formula, space group, functional, remark, max. atomic moment [μ_B], Js [T], magnitude of the spin polarisation of the Fermi-level density of states [%], "lowest energy among non-FM spin configurations, referenced to FM [meV per magnetic atom]"
Sn2EuSrO6, Cmmm, r2SCAN, the magnetic order is undecided, 6.69, 0.60, 92, 1